DFT results

With LDA (Quantum ESPRESSO, on a learned potential's structure, grain ang: 13, mesh ang: 40), we obtain for the Ir Σ3(111) grain boundary with Si substituted at both the loose and tight sites (2× supercell) a segregation energy per defect of -0.79 eV and a boundary energy of -1.81 J/m².

With PET-MAD (a learned potential), we obtain for a Σ13(320) grain boundary in Cu with S in hole 1 and S for its roomy atom, in a 2-fold cell a segregation energy per defect of -0.727 eV and an excess volume of 0.929 Å.

Calculations on the Rh Σ19(116) GB with interstitial H (site 1) and S (site 3) plus substitutional H (expanded site) and P (compressed site) with r2SCAN (our DFT code, on a learned potential's structure, mesh ang: 45) yield a segregation energy per defect of -0.655 eV and a boundary energy of 0.536 J/m².

Calculations on a Σ13(510) W grain boundary with B at interstitial site 1 and a vacancy at the spacious site with PET-MAD (a learned potential) yield a segregation energy per defect of -1.71 eV and an excess volume of 1.15 Å.